thermal atomic layer deposition of Rh on Rh(111) using [RhCl(PF3)2]2, O3 and H2, pulsed in that order, doses: 10 Pa for 2 s then 100 Pa for 10 s then 100 Pa for 10 s, with 5 s purges by a mean-field microkinetic model on r2SCAN+rVV10//rev-vdW-DF2 (worse than guessing on published processes) (remark: this model missed its lab check; the slab's lower magnetic state isn't used) -> highest temperature of the ALD window (scanned from 50 to 400 °C) 400 °C
Ru thermal ALD on Ru(0001) with RuF5 as the precursor and SiH4 as the co-reactant, doses: 10 Pa for 2 s then 100 Pa for 10 s, with 5 s purges by a mean-field microkinetic model on rev-vdW-DF2 (worse than guessing on published processes) (remark: this model missed its lab check; some by-products' volatility is assumed; the film may be impure; by-products leave only because the model's crowding weakens their binding) -> highest temperature of the ALD window (scanned from 50 to 400 °C) 400 °C
Ir(Me-amd)(CO)2-based thermal ALD of iridium on iridium (111) with N2O as the second reactant, doses: 10 Pa for 2 s then 100 Pa for 10 s, with 5 s purges, Me-amd: N,N'-dimethylacetamidinate by a mean-field microkinetic model on rev-vdW-DF2 (worse than guessing on published processes) (remark: this model missed its lab check; the model has no sink for the precursor's carbon, so any that stays limits growth; no sign that the precursor is stable; rests on which adsorbates are assumed to crowd each other; the precursor may go on decomposing, so the real window may end far lower; the film may be impure; near this end, the outcome rests on a by-product's vapour pressure, which is very unsure) -> highest temperature of the ALD window (scanned from 50 to 400 °C) 300 °C